Computed values

Compound; Symmetry; Case; lab value; Method; Computed band gap [eV]
Ta₂Nb₂Cr₆CoNi; P2/m, monoclinic; -; -; HSE; 0.00
B20 chromium monosilicide; -; -3% uniaxial strain along [110]; unstrained CrSi (P213): band gap = 0 eV (metallic, no gap); r²SCAN; 0.00
fcc argon; Fm3̄m, cubic; -; band gap = 14.19 eV (fcc); DFT-LDA; 8.39
TiSi₄C₅; R3m, rhombohedral; +2% uniaxial strain along [1-100]; -; GGA-PBEsol; 1.05